Computed values

bare Mo(110) slab, surface Mo atom (bonded to H and 10 Mo, and to Si of the adsorbate; 0.1 Å above the adsorbate-free surface's top heavy atom; one of 5 alike) beside reacted trisilylamine (split into H7NSi3 (on Mo) and 2 × H (on Mo)), coverage 0.89 per nm² / r²SCAN on r²SCAN+rVV10 geometries (remark: other products may be lower) / ground-state Bader charge of Mo: 0.14 e / final-state Bader charge of Mo, including the core-hole charge: -0.33 e / difference between the highest and lowest initial-state Mo 3d5/2 shifts of like atoms: 0.26 eV